With r2SCAN, we obtain for Cu2MgSSiTe3 in Pc a volume of 25.2 Å³/atom.
Calculations on Al3Au2Pt in P4/mmm with PBEsol yield a formation energy of -0.52 eV/atom.
With TASK, we obtain for PtS6SnTi in P3m1 a calculated smallest direct gap of 0.801 eV.
Calculations on Rb2Al2BiAsH2 in Pm (-1.6% uniaxial strain along [010]) with PBEsol yield an energy relative to the unstrained cell of 1.146 meV/atom and a uniaxial stress, positive in tension of -0.874 GPa.
Calculations on As2CMn2O2 in C2/m with rev-vdW-DF2 yield a magnetic moment of 0.00 μB/atom.
With rev-vdW-DF2, we obtain for Bi2PbS4 in R-3m (-3% equibiaxial strain in (0001), other strain components zero) an energy relative to the unstrained cell of 18.86 meV/atom and a mean in-plane stress, positive in tension of -3.997 GPa.
With PBEsol, we obtain for Co6PdGe4 in P3m1 a formation energy of -0.12 eV/atom.
With PBEsol, we obtain for NaO2Tb in Imma a volume of 13.4 Å³/atom.
Calculations on InAl2As3 in Imm2 with HSE06@PBE yield a calculated band gap of 1.81 eV.
Calculations on Hf4NiSb in P4/mcc with HSE06 yield a calculated band gap of 0.00 eV.
With N12, we obtain for Al5CoFe4 in P4/mmm a volume of 11.3 Å³/atom.
With PBEsol, we obtain for Al3Co2Ni3 in Pm (constrained to the Co2Pd3Ni3 lattice) a density of states within about 0.2 eV of the Fermi level of 0.950 states/eV per atom, a spin polarisation near the Fermi level of -42.19 % and a largest spin moment on one atom of 1.008 μB.
Calculations on Ni4PtRh5 in P3m1 (-3.6% strain along [0001], no Poisson relaxation) with HSE06 yield a calculated band gap of 0.00 eV.
With PBEsol, we obtain for Ta15Ti in Pm-3m a Poisson's ratio (Hill average) of 0.362, a longitudinal speed of sound in a polycrystal of 4.155 km/s, a transverse speed of sound in a polycrystal of 1.931 km/s and an elastic Debye temperature of 248.9 K.
With r2SCAN, we obtain for BiGeRb in P63mc a volume of 36.3 Å³/atom.
With r²SCAN+D3(BJ), we obtain for PF3 in Ama2 (+1.5% biaxial strain in the (100) plane, other dimensions held) (remark: doubtful) a hole mass (harmonic mean over directions) of 5.745 m_e.
Calculations on ZrPt2Se3Te3 in P31m with r²SCAN+D3(BJ) yield a density of 7.602 g/cm³, a mean distance to the nearest neighbour of 2.614 Å, a lattice constant a of 6.555 Å, a lattice constant c of 6.463 Å and a mean distance from the Zr site to its 3 nearest neighbours of 2.620 Å.
Calculations on Fe9Hf2Sc in R-3m with PBEsol yield a lattice constant a of 4.792 Å, a lattice constant c of 23.35 Å, a density of 9.704 g/cm³, a mean distance to the nearest neighbour of 2.469 Å, a shortest distance from Hf to its first shell of neighbours of 2.747 Å and a longest distance from Hf to its first shell of neighbours of 3.298 Å.
With SevenNet-0+D3(BJ) (machine-learned potential), we obtain for Ga4S3Te in Pm a volume of 23.6 Å³/atom.
With HSE06, we obtain for Cd2PbSe4Zn in P1 (Cm configuration, 54% heteroatomic pairs) a calculated band gap of 1.68 eV.
With SevenNet-l3i5 (machine-learned potential), we obtain for MnFeCo3Ni3 in Cccm a transverse speed of sound in a polycrystal of 3.202 km/s and an elastic Debye temperature of 480.0 K.
With r²SCAN+D3(BJ), we obtain for C2H4O2SSe in Pc a lowest optical phonon at the zone centre (negative if imaginary) of 36.21 cm⁻¹.
As measured, Ag2O (Pn-3m) has a formation enthalpy of -30.6 kJ/mol, or -0.106 eV/atom (298 K). With HSE06, we obtain for Ag2O in P42/mnm (remark: doubtful: it includes the strain energy of another functional's geometry) a formation energy of 0.05 eV/atom.
With HSEsol, we obtain for AuCuLa2 in Pmc21 a volume of 25.9 Å³/atom.